Simulation summary

When the (101̄0) surface of CuNi₂Co₂ (P3̄m1) (4.3 Å slab) is calculated with PBEsol+SOC, the mean density of states in a window of roughly ±0.2 eV centred on E_F is 1.290 states/eV per atom, the max. atomic spin moment m_s is 1.882 μ_B and the maximum on-site orbital magnetic moment (absolute value) is 0.113 μ_B.
We ran PBEsol on the (010) surface of ZnCaBa (C2/m) (4.4 Å slab) and found that its mean density of states in a window of roughly ±0.2 eV centred on E_F is 1.379 states/eV per atom.
We ran SOGGA on the (110) surface of Co₄Ir₅ (I4/mmm) (11.0 Å slab) (remark: not the ground state; doubtful) and found that its E_vac − E_F is 5.1 eV.
When Hg substituting for In (site 4 of 5) in In7GaP6Sb2 (Cm) (1 in 14) is calculated with PBEsol, the calculated energy separation between the highest filled and lowest empty states is 0.000 eV.
We ran HSE06 on a neutral In-on-Ag antisite defect in InAgCa₂ (Fm3̄m) (32-atom supercell, elemental reference states) (remark: doubtful: it includes the strain energy of another functional's geometry) and found that its E_f is -0.5 eV.
When a Br dopant on a S site in PdAsS (P2₁3) (1 of 8 replaced) is calculated with HSE06, the mean density of states in a window of roughly ±0.4 eV centred on E_F is 0.295 states/eV per atom.
We ran r²SCAN+rVV10 on PtMoSnSe₆ (Cm) and found that its ρ is 6.967 g/cm^3, its average nearest-neighbour interatomic distance is 2.508 Å, its cell parameter a is 13.22 Å, its lattice parameter b is 3.647 Å, its c-axis length is 8.884 Å and its cell angle beta (conventional cell) is 100.5 deg.
We ran PBEsol+DMFT on Pt₃PdSe₈ (R3̄) and found that its largest screened d-shell local moment in the paramagnetic phase is 0.064 μ_B, its maximum instantaneous local moment of a d shell is 0.879 μ_B and its mass enhancement m*/m is 1.013.
We ran HSE06 on the neutral Pt vacancy in Pt₂Zr₂Mg (P4/mbm) (supercell size: 30 atoms) and found that its mean density of states in a window of roughly ±0.4 eV centred on E_F is 0.579 states/eV per atom.
We ran vdW-DF3-opt2 on the (110) surface of ZnIr₂Hf (Fm3̄m) (11.0 Å slab) (remark: doubtful: it includes the strain energy of another functional's geometry) and found that its surface energy σ is 2.3 J/m2.
When an Y dopant on a Ca site in AgPd₃Ca₂ (R3̄m) (with 25% yttrium) is calculated with optPBE-vdW, the mean density of states in a window of roughly ±0.4 eV centred on E_F is 0.430 states/eV per atom.
We ran PET-OMat-S (machine-learned potential) on the (100) surface of Rh₅Ge₂Si (Pbam) (5.4 Å slab) and found that its surface energy σ is 1.6 J/m2.